2H-ZnSe, +2% strain applied along the [1-100] axis by PET-MAD-S 1.6 (machine-learned potential) -> elastic strain energy 2.195 meV per atom, uniaxial normal stress (compression negative) 1.557 GPa
Ba2Cu2STeSe (Cm), (001)-plane biaxial strain: +2%, cell clamped out of plane by r2SCAN -> elastic strain energy 6.707 meV per atom, half-trace of the in-plane stress tensor (compression negative) 1.956 GPa
Li2CaBr4 (C2/m) by PBEsol -> computed direct band gap 4.596 eV
PbSi5 (C2/m), (001)-plane biaxial strain: +2.4%, cell clamped out of plane by r2SCAN -> computed direct band gap 0.275 eV
Fe4ZnGa3Al4 (Imm2) by r2SCAN -> density of states N(E) averaged over approximately EF ± 0.4 eV 0.473 states/eV per atom
D022 VAl3 (I4/mmm), +1% biaxial strain in the (110) plane, other dimensions held by LDA -> density of states N(E) averaged over approximately EF ± 0.2 eV 0.248 states/eV per atom, Fermi-surface average of vF 2.044 10⁵ m/s, elastic strain energy 3.019 meV per atom, half-trace of the in-plane stress tensor (compression negative) 3.398 GPa
V3S3SeTe2 (Cm), cell parameters taken from Mo3S3SeTe2 by r²SCAN+D3(BJ) -> maximum site-projected spin moment 1.030 μ_B
Ga2NP (Pmc2_1), cell parameters taken from Al2NP by r2SCAN -> computed direct band gap 0.746 eV
cubic ZnTe, (001)-plane biaxial strain: -1.5%, cell clamped out of plane by mBEEF -> computed direct band gap 1.746 eV; vs measured: unstrained ZnTe (F-43m): band gap 2.26 eV (bulk)
PtRh2 (P-3m1) by HISS+SOC -> density of states N(E) averaged over approximately EF ± 0.2 eV 0.940 states/eV per atom, Fermi-surface average of vF 5.284 10⁵ m/s
ZrTaTiSi6 (P2) by PBEsol -> average volume per atom 15 Å³ per atom
L12 Ni3Ge, +0.8% strain applied along the [111] axis by r2SCAN -> wavenumber of the lowest-lying optical phonon at the Brillouin zone centre (negative if imaginary) 164.9 cm^-1
Sc2PBi (P6_3/mmc), pressurized to 2 GPa by HISS -> density of states N(E) averaged over approximately EF ± 0.2 eV 0.194 states/eV per atom
Al2SSe2 (Cc) by r²SCAN+D3(BJ) -> wavenumber of the lowest-lying optical phonon at the Brillouin zone centre (negative if imaginary) 74.57 cm^-1, average ε∞ 5.088, directionally averaged long-wavelength refractive index 2.256
ZrSn2S6 (R-3) by r²SCAN+rVV10 (remark: doubtful: it includes the strain energy of another functional's geometry) -> heat of formation -0.9 eV/atom
SrAg6F8 (R-3) by r²SCAN-L (remark: doubtful: it includes the strain energy of another functional's geometry) -> heat of formation -1.7 eV/atom
Ni3In2Ge (P6/mmm), cell parameters taken from Ni3In2Sn by LDA -> density of states N(E) averaged over approximately EF ± 0.2 eV 0.656 states/eV per atom, maximum site-projected spin moment 0.000 μ_B
FeB-type LaSi by PBEsol -> density of states N(E) averaged over approximately EF ± 0.2 eV 0.889 states/eV per atom, Hill shear modulus 42.41 GPa, Hill-averaged Young's modulus 106.8 GPa, Poisson's ratio (Voigt–Reuss–Hill average) 0.259, polycrystalline longitudinal sound velocity 4.824 km s⁻¹, S-wave velocity of the polycrystalline material 2.752 km s⁻¹
TiNiCuSi2 (I-4m2), cell parameters taken from ZrNiCuSi2 by HSE06 -> density of states N(E) averaged over approximately EF ± 0.2 eV 0.274 states/eV per atom
LuNbO4 (F-43m) by SevenNet-0 (machine-learned potential) -> heat of formation -3.0 eV/atom
LiScAuIn (F-43m) by LDA -> directionally averaged hole effective mass (harmonic mean) 0.386 m_e
NaYRuH6 (F-43m), (111)-plane biaxial strain: -2.4%, cell clamped out of plane by vdW-DF-cx -> computed direct band gap 2.602 eV
Ti2VAl2 (Amm2) by r²SCAN+rVV10 -> heat of formation -0.3 eV/atom
Ti3NbCN3 (P4mm) by vdW-DF2 -> density of states N(E) averaged over approximately EF ± 0.2 eV 0.480 states/eV per atom